Calculated properties

* Al2ScPd3 in P4/mmm, No. 123: PET-OMAD-S (machine-learned potential) volume 15.1 Å³ per atom
* K2CaCdBiSb in I212121: SevenNet-l3i5 (machine-learned potential) volume 36.2 Å³ per atom